First-principles data

Si(100)-(2×1):H with one H per dimer atom, reaction Si-H* + SiMe3(NMe2) → Si-SiMe3* + HNMe2 (SiMe3(NMe2) = (dimethylamino)trimethylsilane), A = 1.18 nm², P = 10 Pa / transition-state theory on optB88-vdW//r2SCAN+rVV10 (remark: r2SCAN+rVV10 missed its lab check on sticking probabilities) / log10 of the net rate per site in s⁻¹, ignoring competing reactions (150 °C) -11.9 / log10 of the net rate per site in s⁻¹, ignoring competing reactions (250 °C) -9.9 / log10 of the net rate per site in s⁻¹, ignoring competing reactions (350 °C) -8.6 / log10 of the net rate per site in s⁻¹, ignoring competing reactions (450 °C) -7.7